Computed values

r2SCAN+rVV10 predicts that a 6-atom Ir nanocluster on the CH3-capped Si(111) surface, one CH3 per top Si atom (lowest-energy structure found, unreacted with the surface) (remark: this method missed its lab check; may include a change of the surface itself; an atom lies within the surface; includes the cost of raising sunken adatoms to the surface; a larger cell may hold a lower, longer shape; rests on an intact structure that is metastable against reacting with the surface) has an Eb/n relative to isolated adatoms (positive = attractive) of 0.48 eV and an adatom detachment energy (one atom, final state an isolated adatom) of 1.89 eV.
PBEsol gives a 2-atom W cluster on α-cristobalite SiO2(101) with 4.9 Si-CH3 per nm² (lowest form found, unreacted with the surface) (remark: the same calculation in r2SCAN+rVV10 missed its lab check; rests on an intact structure that is metastable against reacting with the surface) an Eb/n relative to isolated adatoms (positive = attractive) of 2.80 eV and an adatom detachment energy (one atom, final state an isolated adatom) of 5.60 eV.
RPBE predicts that Ti_3 cluster on the clean TiN(100) surface (lowest-energy structure found, unreacted with the surface) (remark: the same calculation in r2SCAN+rVV10 missed its lab check; its magnetic state differs between methods) has an Eb/n relative to isolated adatoms (positive = attractive) of 0.93 eV, an adatom detachment energy (one atom, final state an isolated adatom) of 1.36 eV, an excess energy per atom relative to the bulk metal of 1.42 eV and a binding energy per atom relative to free atoms (positive = bound) of 3.39 eV.
r2SCAN+rVV10 predicts that Pd_5 cluster on the bare WC(0001) surface with W as the outermost layer (lowest-energy structure found, unreacted with the surface) (remark: this method missed its lab check; a larger cell may hold a lower, longer shape) has an Eb/n relative to isolated adatoms (positive = attractive) of 0.14 eV, an adatom detachment energy (one atom, final state an isolated adatom) of 0.28 eV, a binding energy per atom relative to free atoms (positive = bound) of 5.01 eV and an E_3 + E_2 − EN (adsorbed clusters, N the total number of atoms) of 0.36 eV.
HSE06+D3(BJ)//r2SCAN+rVV10 predicts that a 2-atom Ta cluster on bare wurtzite ZnO(10-10) (lowest form found, including any reaction with the surface) (remark: the same calculation in r2SCAN+rVV10 missed its lab check; it reacts with the surface, and a lower structure may well be missing; the program warned about an electronic state) has an Eb/n relative to isolated adatoms (positive = attractive) of 0.91 eV and a binding energy per atom relative to free atoms (positive = bound) of 8.31 eV.
r2SCAN+rVV10 predicts that Ir_6 cluster on the clean TaC(100) surface (lowest-energy structure found, unreacted with the surface) (remark: this method missed its lab check) has an Eb/n relative to isolated adatoms (positive = attractive) of 0.84 eV, an excess energy per atom relative to the bulk metal of 1.06 eV, a binding energy per atom relative to free atoms (positive = bound) of 6.52 eV, an E_4 + E_2 − EN (adsorbed clusters, N the total number of atoms) of 0.81 eV and an E_3 + E_3 − EN (adsorbed clusters, N the total number of atoms) of 0.64 eV.
PBEsol gives Pt ad-cluster of 2 atoms on W(110) (lowest-energy structure found, unreacted with the surface) (remark: the same calculation in r2SCAN+rVV10 missed its lab check) an Eb/n relative to isolated adatoms (positive = attractive) of 0.05 eV, an adatom detachment energy (one atom, final state an isolated adatom) of 0.10 eV and an excess energy per atom relative to the bulk metal of -0.73 eV.
PBEsol gives the Ru_3 cluster on H-terminated Si0.5Ge0.5(100)-(2×1) (one H per dimer atom) (lowest-energy isomer located, incl. any surface reaction) (remark: the same calculation in r2SCAN+rVV10 missed its lab check; an atom lies within the surface; may include a change of the surface itself; it reacts with the surface, and a lower structure may well be missing) an Eb/n relative to isolated adatoms (positive = attractive) of 1.05 eV.
PBEsol gives aluminum cluster (n = 6) on a bare alpha-phase Al2O3(0001) substrate (lowest-energy structure found, unreacted with the surface) (remark: the same calculation in r2SCAN+rVV10 missed its lab check; a cluster changed between flat and heaped in this method; the flat form isn't level) an Eb/n relative to isolated adatoms (positive = attractive) of 0.58 eV, an adatom detachment energy (one atom, final state an isolated adatom) of 0.76 eV, an excess energy per atom relative to the bulk metal of 0.49 eV, a binding energy per atom relative to free atoms (positive = bound) of 3.32 eV, an E_4 + E_2 − EN (adsorbed clusters, N the total number of atoms) of 1.53 eV and an E_3 + E_3 − EN (adsorbed clusters, N the total number of atoms) of 1.65 eV.
r2SCAN+rVV10 predicts that a 3-atom Rh cluster on chlorinated monoclinic HfO2(-111), with 2.3 terminal Cl and 6.9 bridging Cl per nm² (lowest-energy isomer located, incl. any surface reaction) (remark: this method missed its lab check; may include a change of the surface itself; an atom lies within the surface; it reacts with the surface, and a lower structure may well be missing) has an Eb/n relative to isolated adatoms (positive = attractive) of 0.78 eV.
r2SCAN+rVV10 gives W_4 cluster on the clean AlN(10-10) surface (lowest-energy structure found, unreacted with the surface) (remark: this method missed its lab check) an Eb/n relative to isolated adatoms (positive = attractive) of 2.04 eV, an adatom detachment energy (one atom, final state an isolated adatom) of 2.55 eV, an excess energy per atom relative to the bulk metal of 3.03 eV, a binding energy per atom relative to free atoms (positive = bound) of 5.32 eV and an E_2 + E_2 − EN (adsorbed clusters, N the total number of atoms) of 2.30 eV.
r2SCAN+rVV10 gives Nb ad-cluster of 6 atoms on Ru(0001) (lowest-energy structure found, unreacted with the surface) (remark: this method missed its lab check; a larger cell may hold a lower, longer shape) an Eb/n relative to isolated adatoms (positive = attractive) of -0.20 eV, an adatom detachment energy (one atom, final state an isolated adatom) of -0.30 eV, an excess energy per atom relative to the bulk metal of 0.09 eV, a binding energy per atom relative to free atoms (positive = bound) of 6.67 eV, an E_4 + E_2 − EN (adsorbed clusters, N the total number of atoms) of -0.33 eV and an E_3 + E_3 − EN (adsorbed clusters, N the total number of atoms) of -0.58 eV.
RPBE gives Co_4 cluster on the clean RuO2(110) surface (lowest-energy structure found, unreacted with the surface) (remark: the same calculation in r2SCAN+rVV10 missed its lab check; the slab's magnetism may be an artefact) an Eb/n relative to isolated adatoms (positive = attractive) of 0.38 eV, an excess energy per atom relative to the bulk metal of 1.01 eV and a binding energy per atom relative to free atoms (positive = bound) of 3.34 eV.
PBEsol gives a 5-atom W cluster on bare cubic TaN(100), distorted (lowest form found, unreacted with the surface) (remark: the same calculation in r2SCAN+rVV10 missed its lab check; rests on an intact structure that is metastable against reacting with the surface; a soft, vacancy-free slab, unlike the real crystal) an Eb/n relative to isolated adatoms (positive = attractive) of 1.99 eV, an adatom detachment energy (one atom, final state an isolated adatom) of 2.58 eV, an excess energy per atom relative to the bulk metal of 2.08 eV, a binding energy per atom relative to free atoms (positive = bound) of 7.07 eV and an E_3 + E_2 − EN (adsorbed clusters, N the total number of atoms) of 3.59 eV.
RPBE gives Pt ad-cluster of 3 atoms on Cu(100) (lowest-energy structure found, unreacted with the surface) (remark: the same calculation in r2SCAN+rVV10 missed its lab check) an Eb/n relative to isolated adatoms (positive = attractive) of 0.23 eV, an adatom detachment energy (one atom, final state an isolated adatom) of 0.56 eV, an excess energy per atom relative to the bulk metal of 0.21 eV and a binding energy per atom relative to free atoms (positive = bound) of 4.62 eV.
PBEsol gives Cu ad-cluster of 3 atoms on Pt(111) (lowest-energy structure found, unreacted with the surface) (remark: the same calculation in r2SCAN+rVV10 missed its lab check) an Eb/n relative to isolated adatoms (positive = attractive) of 0.18 eV, an adatom detachment energy (one atom, final state an isolated adatom) of 0.42 eV, an excess energy per atom relative to the bulk metal of 0.29 eV and a binding energy per atom relative to free atoms (positive = bound) of 3.78 eV.
PBEsol predicts that Cu_3 on single-layer MoS2 (lowest-energy structure found, unreacted with the surface) (remark: the same calculation in r2SCAN+rVV10 missed its lab check) has an Eb/n relative to isolated adatoms (positive = attractive) of 0.47 eV, an adatom detachment energy (one atom, final state an isolated adatom) of 0.84 eV, an excess energy per atom relative to the bulk metal of 1.81 eV and a binding energy per atom relative to free atoms (positive = bound) of 2.26 eV.
PBEsol gives Mn_2 supported on single-layer h-BN (lowest-energy structure found, unreacted with the surface) (remark: the same calculation in r2SCAN+rVV10 missed its lab check) an Eb/n relative to isolated adatoms (positive = attractive) of 0.76 eV, an adatom detachment energy (one atom, final state an isolated adatom) of 1.52 eV and a binding energy per atom relative to free atoms (positive = bound) of 0.84 eV.
HSE06+D3(BJ)//r2SCAN+rVV10 predicts that the Ti_2 cluster on a 1T-HfS2 monolayer (lowest-energy structure found, unreacted with the surface) (remark: the same calculation in r2SCAN+rVV10 missed its lab check) has an Eb/n relative to isolated adatoms (positive = attractive) of -0.09 eV, an adatom detachment energy (one atom, final state an isolated adatom) of -0.19 eV and a binding energy per atom relative to free atoms (positive = bound) of 3.90 eV.
PBEsol predicts that Ir_2/β-Si3N4(10-10), NH2 density 4.5 nm⁻², NH density 4.5 nm⁻² (lowest-energy structure found, unreacted with the surface) (remark: the same calculation in r2SCAN+rVV10 missed its lab check; an atom lies within the surface; a lower flat form between the capping groups may have been missed; rests on an intact structure that is metastable against reacting with the surface) has an Eb/n relative to isolated adatoms (positive = attractive) of 0.70 eV and an adatom detachment energy (one atom, final state an isolated adatom) of 1.41 eV.
PBEsol predicts that Zn_6 on single-layer WSe2 (lowest-energy structure found, unreacted with the surface) (remark: the same calculation in r2SCAN+rVV10 missed its lab check; a larger cell may hold a lower, longer shape) has an Eb/n relative to isolated adatoms (positive = attractive) of 0.42 eV, an adatom detachment energy (one atom, final state an isolated adatom) of 0.77 eV, an excess energy per atom relative to the bulk metal of 1.02 eV, a binding energy per atom relative to free atoms (positive = bound) of 0.56 eV, an E_4 + E_2 − EN (adsorbed clusters, N the total number of atoms) of 0.91 eV and an E_3 + E_3 − EN (adsorbed clusters, N the total number of atoms) of 0.84 eV.
PBEsol predicts that Mo_4 cluster on the clean MgO(100) surface (lowest-energy structure found, unreacted with the surface) (remark: the same calculation in r2SCAN+rVV10 missed its lab check) has an Eb/n relative to isolated adatoms (positive = attractive) of 3.34 eV, an adatom detachment energy (one atom, final state an isolated adatom) of 4.94 eV, an excess energy per atom relative to the bulk metal of 3.19 eV, a binding energy per atom relative to free atoms (positive = bound) of 3.93 eV and an E_2 + E_2 − EN (adsorbed clusters, N the total number of atoms) of 3.72 eV.
PBEsol predicts that Ir ad-cluster of 5 atoms on Ta(110) (lowest-energy structure found, unreacted with the surface) (remark: the same calculation in r2SCAN+rVV10 missed its lab check) has an Eb/n relative to isolated adatoms (positive = attractive) of -0.06 eV, an adatom detachment energy (one atom, final state an isolated adatom) of -0.03 eV, an excess energy per atom relative to the bulk metal of -0.52 eV, a binding energy per atom relative to free atoms (positive = bound) of 8.89 eV and an E_3 + E_2 − EN (adsorbed clusters, N the total number of atoms) of 0.29 eV.
RPBE gives Pd ad-cluster of 6 atoms on Co(0001) (lowest-energy structure found, unreacted with the surface) (remark: the same calculation in r2SCAN+rVV10 missed its lab check; a larger cell may hold a lower, longer shape) an Eb/n relative to isolated adatoms (positive = attractive) of 0.29 eV, an adatom detachment energy (one atom, final state an isolated adatom) of 0.66 eV, a binding energy per atom relative to free atoms (positive = bound) of 3.13 eV, an E_4 + E_2 − EN (adsorbed clusters, N the total number of atoms) of 0.85 eV and an E_3 + E_3 − EN (adsorbed clusters, N the total number of atoms) of 0.69 eV.